Simulation summary

compound, space group, case, theory, remark, result
V_O–F complex near the a-HfO2/a-InGaZn4O7 interface, -, "in the amorphous InGaZn4O7, 0.6 Å away from interface 1", HSE06 hybrid DFT, one site in one model; a nearby site is lower; a lower state of another sort isn't counted; includes a wider rearrangement of the stack; a lower structure may be missing; not checked against measurements, "F dissociation energy to interstitial F 6.1 Å into a-InGaZn4O7, EF at the VBM of a-InGaZn4O7 1.75 eV; Eb (positive if bound) vs. interstitial F 6.1 Å into amorphous InGaZn4O7, EF at mid-gap of amorphous InGaZn4O7 1.75 eV; F dissociation energy to interstitial F 6.1 Å into a-InGaZn4O7, EF at the CBM of a-InGaZn4O7 1.75 eV"
baddeleyite-type HfO2, -, "C(i), μ_tot(q = -1) = 1 μB, μ_tot(q = -2) = 0 μB, q = -1 in a metastable atomic configuration", DD-r2SCAN, one charge is never the lowest (negative U), mass-weighted structural difference ΔQ = (Σ mi ΔR_i²)^½ between charge states -1 and -2 2.90 amu^½ Å; largest single-atom relaxation between charge states -1 and -2 0.28 Å
SiH3(NMe2) adsorbed on bare RuAl(110), -, "coverage 1.00 per nm², reacted: split into SiC2H7N (on Al and Ru) and 2 × H (on Ru), 2 Si-H bonds opened", vdW-DF2, the same calculation in r2SCAN+rVV10 missed its lab check; other products may be lower, reactive adsorption energy E_ads vs. gas-phase adsorbate (more negative = stronger binding) -1.98 eV
"gas-to-solid reaction forming one NiSi(s) from Ni(PF3)4(g) and 1/2 Si2H6(g), with 4 PF3(g) and 3/2 H2(g) as by-products", -, -, ωB97M(2) with measured sublimation enthalpies and rev-vdW-DF2's formation energy of the solid, the same calculation in ωB97M-V missed its lab check, reaction enthalpy at 298 K 2.44 eV
bare (0001) surface of α-Al2O3, -, "ordered monolayer of the thiol C12H10S (R-SH → RS* + H*, R = biphenyl-4-yl, H* on a surface anion), 2.56 molecules/nm², 1 per cell", rev-vdW-DF2, this kind of calculation missed its lab check; such tilts were far too large, cant angle of the chains from the surface normal 62 degrees
"transition state 2 of the Si(NHSiH3)(NH2)2-NHSiH3 + HF2⁻ reaction in water (Si-N cleavage, silicon nitride cluster model)", -, "3 further explicit waters, etchant at 1 mol/L, associative path; at this point: 2 H transfers", ωB97M-V/SMD//B3LYP-D4, -, Wiberg index of the scissile Si–N bond to the leaving group 0.54; IAO partial charge of the central Si 1.76 e; leaving N atom charge (IAO) -1.00 e
P_Al substitutional defect at the Al3Sc(111)/Ru(0001) coincidence-lattice interface, -, "solute coverage 1 atom per 0.87 nm², 3:13 coincidence cell, 16.1° rotation, Ru strained 2.7% and 2.7%", r2SCAN meta-GGA, "this method missed its lab check; an idealized interface, with no sites tried inside the Ru; the conductor would break within itself first", "Δ(2γ_int) per solute atom in the Rice-Wang model, solute on the Ru fracture surface (negative = embrittling) -0.71 eV; change in work of separation per unit area (solute on the Ru fracture surface) -0.13 J/m²"
polar o-HfO2 with 6.25% of the cations replaced by Al and 1.56% of the O sites left vacant as compensation, -, "(111) thin film under 0% biaxial strain, one quasirandom Hf30Al2O63 supercell", DFT (PBEsol), not checked against measurements, a-axis length 5.222 Å; lattice parameter b 4.998 Å; cell parameter c 5.021 Å
gas-phase reaction SnMe3(dmp) → SnMe3 + dmp, -, dmp: 3-dimethylaminopropyl, r2SCAN-D4//PBE0-D3(BJ), not checked against measurements, BDE_298 255.6 kJ/mol
H2/Pt(111), -, -, rev-vdW-DF2, -, ΔZPE of adsorption 0.03 eV; net adsorbate charge (Bader partitioning of the electron density) -0.01 e; work function shift on adsorption at 1 adsorbate per 1.29 nm² -0.04 eV; maximum harmonic vibrational wavenumber of the adsorbate 4199 cm-1
a-InGaZnO4 at a low density of 5.53 g/cm³, -, "O atom (neighbours Ga at 1.83 Å (which has 4 O), Ga at 1.83 Å (4 O), In at 2.08 Å (5 O)), defect-free, melt-quenched sample 4, broadened by 1 eV, energy scale aligned to the experimental peak of ZnO", r2SCAN with half a core hole, not checked against measurements; a learned potential made the glass, oxygen K-edge photoabsorption cross section at peak 1 of 2 1.25 Mb; O K-edge XAS intensity at the top of peak 2 of 2 (as a cross section) 1.22 Mb
bare copper (111) substrate, -, "band of the symmetric C-H stretch of CH3 bonded to C (one mode per cell) at the reacting site after the step EtSH → SEt* + H* (EtSH dissociates at a bond to H), cell area 0.9 nm²", DFT (PBEsol), such values missed their lab check in r2SCAN+rVV10; the product may have lower forms, harmonic vibrational wavenumber ν̃ 2912 cm-1
gaseous RuF3(OH), -, name: trifluoro(hydroxo)ruthenium, r2SCAN-D4//ωB97X-D3(BJ), not checked against measurements, negative-ion vertical detachment energy 3.67 eV
amorphous SiO2 with 4.1 OH per nm², -, "MoOF4 adsorbed on a full inhibitor layer of acetic acid (bound by AcOH + OH* → C2H3O2* + H2O; 3.4 per nm²), 1.45 nm² cell", HSE06-D3(BJ)//r2SCAN+rVV10, not checked against measurements; one patch of a glass that a learned potential made; the slab has a lower form, "adsorption energy for molecular (undissociated) adsorption, negative if favourable -1.00 eV"
a Ge dangling bond (backed by two Si and one Ge) near the interface of SiO2 on relaxed Si0.25Ge0.75(001), -, 1.4 Å into the Si0.25Ge0.75 from interface 1, TASK, one site in one model; the same calculation in HSE06 failed its lab check on Si and SiC, effective Hubbard correlation energy U of the defect at charge 0 0.73 eV
gas-phase reaction MoEt6 + NH3 → MoEt5(NH2) + C2H6, -, -, PBE0-D3(BJ), not checked against measurements, enthalpy of reaction at 298 K -93.1 kJ/mol; entropy of reaction at 298 K and 1 bar -17 J/(mol K)
gas-phase dissociative ionization e⁻ + SnMe(OH)2 → SnMe(OH) + OH⁺ + 2 e⁻, -, -, ωB97M-V//ωB97X-D3(BJ), not checked against measurements, thermochemical reaction threshold ΔE(0 K) 15.38 eV
interstitial F in amorphous In-Ga-Zn-O with an In:Ga:Zn atomic ratio of 5:1:3, -, "EF = E_CBM, μ = ½E(F2)", HSE06 hybrid DFT, a learned potential made the glass; not checked against measurements, SD of E_form over sites (charge state -1) 0.29 eV
gas-phase reaction In(NHMe)3 → In(NHMe)2 + NHMe, -, -, a collision-limit estimate on PBE0-D3(BJ), not checked against measurements, log10 of the upper limit to the high-pressure-limit rate constant (s⁻¹) at 200 °C -7.5; log10 of the upper limit to the high-pressure-limit rate constant (s⁻¹) at 300 °C -2.8; log10 of the upper limit to the high-pressure-limit rate constant (s⁻¹) at 400 °C 0.5
Ga-Zn-O in the amorphous phase (Ga:Zn at. ratio 5:1), -, "Zn atom (bonded to 5 O; 2.39 Å from the defect) at interstitial H (charge -1; as a hydroxyl; nearest metals Zn at 2.4 Å, Ga at 2.4 Å, Ga at 2.9 Å, Ga at 3.1 Å and Ga at 3.6 Å)", LAK on r2SCAN geometries, "such values missed their lab check; a learned potential made the glass; metals trap two of the electrons, and in HSE06 such forms are almost never as stable as charge +1; includes a lasting rearrangement of the glass", ⁶⁷Zn quadrupole coupling constant (C_Q) 9.4 MHz
orthorhombic BaPtCd2, Cmcm, r2SCAN-optimized geometry with lattice parameters a < c < b, LAK + Boltzmann transport with a constant mean free path, the same calculation in r2SCAN missed its lab check; a component's sign depends on the scattering that is assumed; so anisotropic that a polycrystal's value can lie far from the mean, "295 K ordinary Hall coeff. (low field, B along a, − for electrons, + for holes) 5.73 ×10⁻¹⁰ m³/C; 295 K ordinary Hall coeff. (low field, B along b, − for electrons, + for holes) 0.166 ×10⁻¹⁰ m³/C; low-field ordinary Hall coefficient RH at 295 K for B ∥ c -1.43 ×10⁻¹⁰ m³/C; orientationally averaged weak-field ordinary Hall coefficient at 295 K 1.49 ×10⁻¹⁰ m³/C"
tetragonal MoSi2, I4/mmm, "C11b, tension ∥ [001], all other σij = 0", DFT (PBEsol), not checked against measurements; in r2SCAN an instability sets in before the peak, ε_eng at peak tensile stress 17.5 %
gas-phase reaction Bi(OiPr)3 + H2O → Bi(OH)(OiPr)2 + iPrOH, -, -, ωB97M-V//PBE0-D3(BJ), not checked against measurements, enthalpy of reaction at 298 K 6.6 kJ/mol; reaction Gibbs free energy at 298 K and 1 bar -10 kJ/mol; reaction Gibbs free energy at 500 K and 1 bar -23 kJ/mol; reaction Gibbs free energy at 700 K and 1 bar -37 kJ/mol
wurtzite AlN doped with 8.33% Yb on the cation sites, -, "0 GPa, Al44Yb4N48 quasirandom supercell, single configuration", r2SCAN+rVV10, this method missed its lab check, high-frequency relative permittivity ε∞ perpendicular to c 4.41; electronic dielectric constant along [0001] 4.60
"wurtzite ZnO(0001), hydroxylated at 5.6 bridging OH per nm², with Br substituted for 0.9 OH per nm²", -, 1.08 nm² surface cell, rev-vdW-DF2//r2SCAN+rVV10, "a rebuilt layer, which a real surface needn't reach; the polar slab has an unscreened field", "vacuum-level shift ΔE_vac from the unmodified surface, with the slab-interior potential as reference 0.76 eV"
Ta-O bond breaking by H3PO4(aq) in Ta2O5 modeled as a TaO(OH)2-OTaO(OH)2 cluster, -, "3 additional explicit H₂O, etchant at 1 mol L⁻¹, path starting with binding of the new group at the metal center", r2SCAN-D4/SMD//B3LYP-D4, "this method missed its lab check; includes the metal's uptake of water; the metal may hold too few waters; forms with a further bridge, which can be much lower, were left out", "reactant-complex free energy at 25 °C, referenced to the free reactants -81.6 kJ/mol; G_rel of the 1st TS (forming Ta–O bond, 25 °C, zero at separated reactants) -66.8 kJ/mol; free energy of intermediate 1 (bond not yet cleaved, new ligand other than water bound to the metal) at 25 °C with respect to the separated reactants -102.3 kJ/mol; free energy at 25 °C of the second activated complex (2 hydrogen transfers) relative to the sum of the individual reactant free energies -79.0 kJ/mol; free energy of intermediate 2, with the bond unbroken and a new non-aqua ligand on the metal centre, relative to the isolated reactants at 25 °C -103.3 kJ/mol; TS3 free energy vs. free reactants (Ta-O bond rupture, 25 °C) -61.6 kJ/mol"
bare Co(0001) slab, -, "C atom (in C2H5; bonded to 2 H and C, and to 3 Co of the surface) of reacted GaEt3 (split into C4H10Ga (on Co) and C2H5 (on Co)), at a coverage of 1.19/nm²", PBEsol ΔSCF on r2SCAN+rVV10 geometries, not checked against measurements; other products may be lower, "core-level C 1s binding-energy shift (relative to C bonded to 2 H, C and Ga in gaseous GaEt3, after adding the adsorbate-free surface's work function) -0.38 eV"
gas-phase dissociation tBuBr → tBu + Br, -, parent molecule: tert-butyl bromide, ωB97M-V//ωB97X-D3(BJ), not checked against measurements, BDE at 0 K 2.89 eV
"H-adsorbed Si(111) (θ = 7.8 H/nm², clean starting surface: 2×2 with adatoms and rest atoms)", -, "removal of one surface atom as SiH(g), 1.53 nm² surface cell", RPBE//r2SCAN+rVV10, "not checked against measurements; a rebuilt layer, which a real surface needn't reach; an upper bound", "removal energy of the most easily removed site found, with surface species providing any ligands 5.05 eV"
complex of one oxygen vacancy and 2 fluorine atoms near the a-HfO2/a-InGaZnO4 interface, -, "in the amorphous HfO2, 0.0 Å away from interface 1", HISS, one site in one model; includes a wider rearrangement of the stack; the same calculation in HSE06 missed its lab check, "ε(+2/0) − E_VBM, a-InGaZnO4 2.16 eV"
Ga-Zn-O in the amorphous phase (Ga:Zn at. ratio 2:1), -, "Ga atom (neighbours O at 1.78, 1.87 and 1.89 Å; nearest metal Ga at 2.77 Å; 1.82 Å from the defect) with the most spin in its sphere at an O vacancy (charge +1; the missing O was bonded to 2 Ga and 2 Zn; nearest metals Ga at 1.8 Å, Ga at 2.0 Å, Zn at 2.5 Å, Zn at 2.5 Å and Zn at 2.8 Å)", HSE06 on r2SCAN geometries, a learned potential made the glass; this form is never the stable one in HSE06, site-projected s spin magnetisation (PAW sphere) 0.060 electrons; atomic p spin population (PAW sphere) 0.069 electrons; d spin density integrated over the atom's PAW sphere 0.016 electrons
reaction 21 CuAl2(s) + Cu(hfac)2(g) → 4/3 Al2O3(s) + 10/3 Al4C3(s) + 4 AlF3(s) + 22 CuAl(s) + H2(g), -, hfac: hexafluoroacetylacetonate, RPBE//rev-vdW-DF2, "this method missed its lab check, putting depositions too far uphill", ΔE_elec of reaction -42.80 eV; reaction Gibbs energy at 200 °C with all gaseous species at partial pressures of 1 bar -40.77 eV; reaction Gibbs energy at 300 °C with all gaseous species at partial pressures of 1 bar -40.23 eV; reaction Gibbs energy at 400 °C with all gaseous species at partial pressures of 1 bar -39.68 eV